Simulation summary

TPSS run on SnNiFe5Ge (Amm2) (remark: doubtful: it includes the strain energy of another functional's geometry) finished: formation energy = -0.06 eV/atom
PBE+D3(BJ) run on SnVSe4 (P3m1) finished: formation energy = -0.44 eV/atom
PW91 run on BiPTa2O4Se4 (Cm) (remark: doubtful: it includes the strain energy of another functional's geometry) finished: formation energy = -1.31 eV/atom
LDA run on SnSiAs2 (P3m1) finished: formation energy = 0.17 eV/atom
PBEsol run on Sr2TiSnO6 (Pmm2) finished: formation energy = -2.76 eV/atom
r2SCAN+D3(BJ) run on Ga4N3P (P-6m2) finished: formation energy = 0.23 eV/atom
WC run on Al4SbN3 (Cm) (remark: doubtful: it includes the strain energy of another functional's geometry) finished: formation energy = -0.71 eV/atom
PBE run on NiRu3GeSi2 (Pnma) finished: formation energy = -0.44 eV/atom
PBE run on Sn2SrSb2 (P-3m1) finished: formation energy = -0.30 eV/atom
rev-vdW-DF2 run on Sn2Si4C3Ge3 (P3m1) finished: formation energy = 0.41 eV/atom
PBEsol run on BeBaTe2 (P3m1) finished: formation energy = -0.57 eV/atom
r²SCAN run on AlPbLiP2 (Pmmm) (remark: doubtful: it includes the strain energy of another functional's geometry) finished: formation energy = -0.08 eV/atom
r²SCAN run on Au4N3Cl3 (C2) (remark: doubtful: it includes the strain energy of another functional's geometry) finished: formation energy = 0.67 eV/atom
PBE+U run on CoLi2Na3O4 (Pmn21) finished: formation energy = -1.68 eV/atom
r²SCAN run on Ta5SiC6 (P31m) finished: formation energy = -0.36 eV/atom
RPBE run on SnWO5 (Pm) (remark: doubtful: it includes the strain energy of another functional's geometry) finished: formation energy = -1.61 eV/atom
TPSS run on fluorite-type silica (remark: doubtful: it includes the strain energy of another functional's geometry) finished: formation energy = -1.68 eV/atom [experiment: SiO2 (alpha quartz, P3121): formation enthalpy -910.94 kJ/mol, or -3.1471 eV/atom]
PW91 run on Pb5Sn6Si (P1) finished: formation energy = 0.18 eV/atom
vdW-DF-C09 run on Hg2SSe (Cm) finished: formation energy = -0.29 eV/atom
LAK run on ThNi2Ge2 (I4/mmm) (remark: doubtful: it includes the strain energy of another functional's geometry) finished: formation energy = -0.64 eV/atom
LDA run on Sn2WS2Se4 (P3m1) (remark: doubtful: it includes the strain energy of another functional's geometry) finished: formation energy = -0.32 eV/atom
r²SCAN run on SnTiSe4 (Imma) finished: formation energy = -0.80 eV/atom
PBE run on Zn2Mg3O5 (Immm) finished: formation energy = -2.12 eV/atom
PBEsol run on TaN (P63mc) finished: formation energy = -0.88 eV/atom [experiment: TaN (phase not stated): formation enthalpy -243.3 kJ/mol, or -1.261 eV/atom (298 K)]